According to PET-OMat-S (machine-learned potential), CdMg2N2 [No. 139] (keeping the Mg2ZnN2 lattice) (remark: without LO-TO splitting) has a maximum zone-center phonon frequency (no LO-TO splitting) of 809 cm^-1.